First-principles data

compound & symmetry & system & functional & remark & result \\
\hline
interstitial Na in amorphous Cu50Ta50 & - & initially placed in the largest voids and relaxed, averaged over sites & DFT (r2SCAN) & a learned potential made the glass & electrons lost by Na at its resting site (Bader analysis) 0.73 e; atomic volume of Na at its relaxed site from Bader analysis 7.0 Å^3; magnetic moment of Na at its equilibrium site 0.0 Bohr magnetons; nearest-neighbor distance of Na in the relaxed structure 2.48 Å \\
an extra Na atom in amorphous W4N & - & relaxed from the largest voids, mean over sites & DFT (r2SCAN) & a learned potential made the glass & electrons lost by Na at its resting site (Bader analysis) 0.74 e; atomic volume of Na at its relaxed site from Bader analysis 6.0 Å^3; magnetic moment of Na at its equilibrium site 0.0 Bohr magnetons; nearest-neighbor distance of Na in the relaxed structure 2.12 Å \\
alpha-quartz SiO2 & No. 154 & boron–sodium defect pair (B_{Si}–Na_{i}), charge 0, atom: Na with 6 O at 2.14 to 2.54 Å and 1 B at 2.64 Å, part of the defect & DFT (r2SCAN) & - & net Bader charge on Na in the ground state 0.87 e \\
interstitial Na in amorphous Ta50C25N25 & - & initially placed in the largest voids and relaxed, averaged over sites & DFT (r2SCAN) & a learned potential made the glass & Q_B(Na) at the TS of the lowest-E_a hop 0.78 e; Bader volume of Na at the transition state of the easiest hop 7.0 Å^3; magnetic moment of Na at the easiest hop's saddle 0.0 Bohr magnetons; shortest interatomic distance to Na at the saddle point of the minimum-barrier jump 2.20 Å \\
interstitial Na in amorphous In2O3 & - & net charge +1, mean of per-cell minimum-energy sites & DFT (r2SCAN) & a learned potential made the glass & electrons lost by Na according to Bader charge analysis 0.85 e; total magnetic moment 0 Bohr magnetons \\
GaP & F-43m & interstitial Na at the antiphase boundary on (110), after sliding sideways from the ideal structure, charge +1 & r2SCAN (VASP) & - & Q_Bader(Na), lowest-energy fault site 0.8 e; minimum Na–Ga separation for the most stable site within the fault 2.537 Å; net atomic charge of Na from Bader analysis, far from the fault 0.8 e; shortest nearest-neighbour distance d(Na–Ga) at a site remote from the fault 2.558 Å \\
interstitial Na in amorphous Nb2O5 & - & q = +1, mean over supercells & DFT (r2SCAN) & a learned potential made the glass & Bader charge of Na at the transition state of migration 0.88 e; M_tot at the migration TS 0 Bohr magnetons; d_min(Na–X), X = any atom, migration saddle point 2.13 Å; strain energy of the amorphous host at the migration saddle point 0.74 eV \\
interstitial Na in PSG, P/Si = 0.125 & - & net charge +1, mean of per-cell minimum-energy sites & DFT (r2SCAN) & the glass is a bond-switching model & electrons lost by Na according to Bader charge analysis 0.92 e; total magnetic moment 0 Bohr magnetons \\
single Na atom on suspended single-layer 1T-ZrS2 with one V_S in the top face & - & adsorption from the upper side, relaxed & r2SCAN+rVV10 & - & electrons lost by Na according to Bader charge analysis 0.90 e; local magnetic moment on the Na atom from Hirshfeld partitioning 0.03 Bohr magnetons; total magnetic moment 1 Bohr magnetons; nearest-neighbor Na–S distance 2.73 Å \\
one Na interstitial in carbon-doped oxide (SiCOH) with a methyl-to-Si ratio of 1/3 & - & q = +1, mean over supercells & DFT (r2SCAN) & the glass is a bond-switching model & Bader charge on the sodium (Na) atom before migration 0.92 e; N↑ − N↓ in the initial state of migration 0 Bohr magnetons; minimum Na–neighbour separation at the beginning of the migration path 2.33 Å; elastic strain energy of the glass network at the start of migration 0.35 eV \\
WSi2 & I4/mmm & Na on W's site & DFT (r2SCAN) & - & QTAIM atomic charge q(Na) 0.75 e; magnetic moment on the Na atom 0.0 Bohr magnetons; defect relaxation volume 6.7 Å^3; shortest Na-Si interatomic distance 2.66 Å; shortest Na-W interatomic distance 3.20 Å \\
an extra Na atom in borosilicate glass with four B to 15 Si & - & charge +1, mean over cells & DFT (r2SCAN) & the glass is a bond-switching model & Bader charge on the sodium (Na) atom before migration 0.93 e; N↑ − N↓ in the initial state of migration 0 Bohr magnetons; minimum Na–neighbour separation at the beginning of the migration path 2.46 Å; elastic strain energy of the glass network at the start of migration 0.40 eV \\
W-site Na in amorphous WN & - & mean value over the sites sampled & DFT (r2SCAN) & a learned potential made the glass & electrons lost by Na according to Bader charge analysis 0.82 e; Bader volume of Na 6.6 Å^3; magnetic moment on Na 0.0 Bohr magnetons; minimum interatomic distance to Na 2.19 Å \\
GaAs & No. 216 & interstitial Na atom at an intrinsic stacking fault (ISF) on (111), charge state +1 & r2SCAN (VASP) & - & Q_Bader(Na), lowest-energy fault site 0.8 e; minimum Na–Ga separation for the most stable site within the fault 2.737 Å; net atomic charge of Na from Bader analysis, far from the fault 0.8 e; shortest nearest-neighbour distance d(Na–Ga) at a site remote from the fault 2.642 Å \\
single Na atom on free-standing ML 1H-WS2 with a pair of nearest-neighbour vacant S columns & - & at its adsorption site & r2SCAN+rVV10 & - & electrons lost by Na according to Bader charge analysis 0.89 e; local magnetic moment on the Na atom from Hirshfeld partitioning 0.00 Bohr magnetons; total magnetic moment 1 Bohr magnetons; nearest-neighbor Na–W distance 3.25 Å \\
single sodium atom on free-standing graphene with a V2(555-777) defect & - & at its adsorption site & r2SCAN+rVV10 & - & electrons lost by Na according to Bader charge analysis 0.91 e; local magnetic moment on the Na atom from Hirshfeld partitioning 0.00 Bohr magnetons; total magnetic moment 0 Bohr magnetons; nearest-neighbor Na–C distance 2.58 Å \\
one Na atom on free-standing monolayer h-BN with a single B vacancy, at 4% biaxial tension & - & at its adsorption site & r2SCAN+rVV10 & - & electrons lost by Na according to Bader charge analysis 0.89 e; local magnetic moment on the Na atom from Hirshfeld partitioning 0.01 Bohr magnetons; total magnetic moment 2 Bohr magnetons; nearest-neighbor Na–N distance 2.34 Å \\
an extra Na atom in porous organosilicate glass (SiCOH) with two methyl groups to three Si & - & charge 0, mean over cells' lowest sites & DFT (r2SCAN) & the glass is a bond-switching model & electrons lost by Na according to Bader charge analysis 0.25 e; total magnetic moment 1 Bohr magnetons \\
an extra Na atom in amorphous SiOCN with 11% H & - & charge +1, mean over cells' lowest sites & DFT (r2SCAN) & the glass is a bond-switching model & electrons lost by Na according to Bader charge analysis 0.92 e; total magnetic moment 0 Bohr magnetons \\
Ta & No. 229 & substitutional sodium atom & DFT (r2SCAN) & - & QTAIM atomic charge q(Na) 0.70 e; magnetic moment on the Na atom 0.0 Bohr magnetons; defect relaxation volume 3.3 Å^3; shortest Na-Ta interatomic distance 2.94 Å \\
GaN & No. 186 & interstitial sodium atom at an I₁-type stacking fault on (0001), charge state +1 & DFT (r2SCAN) & - & Q_Bader(Na), lowest-energy fault site 0.77 e; nearest-neighbor distance of Na at the most stable fault site 2.02 Å; net atomic charge of Na from Bader analysis, far from the fault 0.79 e; d_NN(Na) far from the fault 2.131 Å \\
interstitial Na in amorphous GeO2 & - & q = +1, mean over supercells & DFT (r2SCAN) & a learned potential made the glass & Bader charge of Na at the transition state of migration 0.94 e; M_tot at the migration TS 0 Bohr magnetons; d_min(Na–X), X = any atom, migration saddle point 2.40 Å; strain energy of the amorphous host at the migration saddle point 0.38 eV \\
TaSi2 & No. 180 & sodium diffusing by the vacancy mechanism, occupying the Si lattice site, associated with a missing Si atom & DFT (r2SCAN) & - & QTAIM charge of Na in the ground-state configuration 0.74 e; μ(Na) in the lowest-energy state 0.0 Bohr magnetons; relaxation volume in the lowest-energy state 5.7 Å^3; shortest Na-Ta distance in the lowest-energy state 2.64 Å; shortest Na-Si distance in the lowest-energy state 2.66 Å \\
NiSi & No. 62 & sodium hopping between interstitial positions, lattice constants ordered as b < a < c & DFT (r2SCAN) & - & Bader charge on Na at the saddle point 0.75 e; m_Na at the TS 0.0 Bohr magnetons; transition-state relaxation volume 22.4 Å^3; shortest Na-Ni interatomic distance at the saddle point 2.34 Å; shortest Na-Si interatomic distance at the saddle point 2.45 Å \\
TiAlN2 & I41/amd & Na on Al's site, an ordered alloy & DFT (r2SCAN) & - & QTAIM atomic charge q(Na) 0.81 e; magnetic moment on the Na atom 0.0 Bohr magnetons; defect relaxation volume 3.9 Å^3; shortest Na-N interatomic distance 2.15 Å \\
Ta-site Na in amorphous Ta36Si14N50 & - & mean value over the sites sampled & DFT (r2SCAN) & a learned potential made the glass & electrons lost by Na according to Bader charge analysis 0.81 e; Bader volume of Na 6.6 Å^3; magnetic moment on Na 0.0 Bohr magnetons; minimum interatomic distance to Na 2.23 Å \\